| compound | space group | system | experimental value | theory | remark | electron affinity χ [eV] |
|---|---|---|---|---|---|---|
| Sc<sub>4</sub>Se<sub>2</sub>Te<sub>3</sub>S | - | two-dimensional crystal | - | PBE | doubtful | 5.1 |
| TiPt2S2Se4 | Cm | sheet, 2 layers | - | PBE | doubtful | 5.2 |
| trigonal Al<sub>2</sub>MgH<sub>8</sub> | #164 | two-dimensional crystal, layer count 3 | - | PBE+D3(BJ) | - | 3.2 |
| monoclinic HfCdO<sub>3</sub> (001) surface | #12 | film thickness 21.2 Å | - | HSE06@PBE | - | 3.3 |
| wurtzite InSb (10-10) surface | #186 | film thickness 15.9 Å | InSb (zincblende, F-43m): electron affinity = 4.59 eV (298 K) | PBEsol | - | 4.1 |
| hexagonal Ga<sub>2</sub>SeS | #186 | two-dimensional crystal, layer count 3 | - | HSE06@PBE | doubtful | 4.2 |
| orthorhombic ZnMgO<sub>2</sub> (100) surface | #31 | film thickness 4.9 Å | - | PBEsol | - | 3.5 |
| monoclinic CdCaI<sub>4</sub> | #10 | two-dimensional crystal, layer count 2 | - | PBE+D3(BJ) | - | 4.1 |